First-principles data

Formula  Space group  Case  experiment  Functional  Result
hexagonal LaRh3Ga2  No. 191  -  -  r2SCAN meta-GGA  volumetric mass density 9.29 g/cc; energy above the convex hull of competing phases -70 meV atom⁻¹; cohesive energy 5.19 eV atom⁻¹; Fermi-level density of states 0.53 per eV per atom
WMoO6  Pc  -  -  r2SCAN meta-GGA  volumetric mass density 5.91 g/cc; energy above the convex hull of competing phases 4 meV atom⁻¹; cohesive energy 6.02 eV atom⁻¹
monoclinic KVWO6  No. 9  -  -  r2SCAN meta-GGA  volumetric mass density 4.64 g/cc; energy above the convex hull of competing phases 17 meV atom⁻¹; cohesive energy 5.83 eV atom⁻¹
Li3CrF4  P4/mmm  -  -  r2SCAN+U  volumetric mass density 2.66 g/cc; energy above the convex hull of competing phases 339 meV atom⁻¹; Fermi-level density of states 0.13 per eV per atom
tetragonal SrAl2Te4  No. 97  -  -  r2SCAN+rVV10  volumetric mass density 4.69 g/cc; cohesive energy 3.76 eV atom⁻¹
hexagonal KCuSe  No. 194  -  -  r2SCAN meta-GGA  volumetric mass density 4.18 g/cc; energy above the convex hull of competing phases 13 meV atom⁻¹; cohesive energy 3.23 eV atom⁻¹
trigonal Nb4TcSb  No. 156  -  -  DFT (PBEsol)  volumetric mass density 9.46 g/cc; Fermi-level density of states 0.69 per eV per atom
hexagonal LiCaAs  No. 194  -  -  r2SCAN+rVV10  volumetric mass density 3.30 g/cc; energy above the convex hull of competing phases 27 meV atom⁻¹; cohesive energy 3.51 eV atom⁻¹
TlAsO3  R-3  -  -  r2SCAN+rVV10  volumetric mass density 6.99 g/cc; energy above the convex hull of competing phases -28 meV atom⁻¹; cohesive energy 4.08 eV atom⁻¹
KCa2YO4  Cm  -  -  r2SCAN+rVV10  volumetric mass density 3.88 g/cc; cohesive energy 5.76 eV atom⁻¹
rhombohedral Ba2Mg(BO3)2  No. 166  -  -  r2SCAN meta-GGA  volumetric mass density 5.05 g/cc; energy above the convex hull of competing phases -32 meV atom⁻¹; cohesive energy 6.22 eV atom⁻¹
trigonal KBa2Se2Cl  No. 156  -  -  vdW-DF-cx  volumetric mass density 4.01 g/cc; energy above the convex hull of competing phases 88 meV atom⁻¹
Li3PdSi  P63/mmc  -  -  r2SCAN meta-GGA  volumetric mass density 3.44 g/cc; energy above the convex hull of competing phases 43 meV atom⁻¹; Fermi-level density of states 0.22 per eV per atom
trigonal CaZnAsH  No. 156  -  -  r2SCAN meta-GGA  volumetric mass density 4.45 g/cc; energy above the convex hull of competing phases 24 meV atom⁻¹; cohesive energy 2.98 eV atom⁻¹
Zr3MoSb2  P-4m2  -  -  DFT (PBEsol)  volumetric mass density 8.21 g/cc; Fermi-level density of states 0.53 per eV per atom
tetragonal Mg2Zr  No. 139  -  -  r2SCAN meta-GGA  volumetric mass density 3.47 g/cc
rhombohedral PbHfBr6  No. 148  -  -  r2SCAN+rVV10  volumetric mass density 5.63 g/cc; energy above the convex hull of competing phases 22 meV atom⁻¹; cohesive energy 3.69 eV atom⁻¹
monoclinic CaNbVO6  No. 8  -  -  r2SCAN+rVV10  volumetric mass density 4.04 g/cc; energy above the convex hull of competing phases 27 meV atom⁻¹; cohesive energy 6.43 eV atom⁻¹
monoclinic Hg2GeSe2S2  No. 4  -  -  r2SCAN meta-GGA  volumetric mass density 6.44 g/cc; energy above the convex hull of competing phases 27 meV atom⁻¹; cohesive energy 2.55 eV atom⁻¹
orthorhombic BaCu2Ge2O7  No. 62  -  -  r2SCAN meta-GGA  volumetric mass density 5.20 g/cc; energy above the convex hull of competing phases 1 meV atom⁻¹; cohesive energy 4.89 eV atom⁻¹
tetragonal Ga5Al6  No. 139  -  -  r2SCAN meta-GGA  volumetric mass density 4.60 g/cc; cohesive energy 3.18 eV atom⁻¹; Fermi-level density of states 0.294 per eV per atom
hexagonal SrClF  No. 189  -  -  r2SCAN meta-GGA  volumetric mass density 4.04 g/cc; energy above the convex hull of competing phases 123 meV atom⁻¹; cohesive energy 4.81 eV atom⁻¹
rhombohedral KBH4  No. 160  no spin  KBH4 (Fm-3m): density 1.18 g/cm³  r2SCAN meta-GGA  volumetric mass density 1.09 g/cc; cohesive energy 3.17 eV atom⁻¹
tetragonal CaAg5P  No. 129  -  -  r2SCAN meta-GGA  volumetric mass density 7.75 g/cc; cohesive energy 3.16 eV atom⁻¹; Fermi-level density of states 0.172 per eV per atom
tetragonal HgPb2  No. 139  -  HgPb2 (leadamalgam, I4/mmm): density 11.96 g/cm³ (calculated from X-ray cell)  r2SCAN meta-GGA  volumetric mass density 11.79 g/cc; energy above the convex hull of competing phases 18 meV atom⁻¹; cohesive energy 2.01 eV atom⁻¹; Fermi-level density of states 0.45 per eV per atom
cubic LiOs2Si  No. 225  -  -  r2SCAN meta-GGA  volumetric mass density 14.27 g/cc; cohesive energy 5.70 eV atom⁻¹; Fermi-level density of states 0.74 per eV per atom
trigonal Na5CN2  No. 164  -  -  r2SCAN meta-GGA  volumetric mass density 1.15 g/cc; cohesive energy 3.05 eV atom⁻¹; Fermi-level density of states 0.21 per eV per atom
rock-salt NiH  -  -  -  r2SCAN meta-GGA  volumetric mass density 7.96 g/cc; cohesive energy 3.50 eV atom⁻¹; Fermi-level density of states 0.37 per eV per atom
hexagonal WCrP2  No. 187  -  -  r2SCAN meta-GGA  volumetric mass density 8.69 g/cc; energy above the convex hull of competing phases 77 meV atom⁻¹; cohesive energy 4.99 eV atom⁻¹; Fermi-level density of states 0.26 per eV per atom
tetragonal Li6NiZn2Si3  No. 119  -  -  r2SCAN meta-GGA  volumetric mass density 3.43 g/cc; energy above the convex hull of competing phases 24 meV atom⁻¹; cohesive energy 2.91 eV atom⁻¹; Fermi-level density of states 0.21 per eV per atom
rhombohedral Lu2O2IBr  No. 166  -  -  rev-vdW-DF2  volumetric mass density 7.71 g/cc; energy above the convex hull of competing phases 29 meV atom⁻¹
trigonal RbZn2Cl5  No. 157  -  -  r2SCAN+rVV10  volumetric mass density 3.14 g/cc; energy above the convex hull of competing phases 5 meV atom⁻¹; cohesive energy 3.01 eV atom⁻¹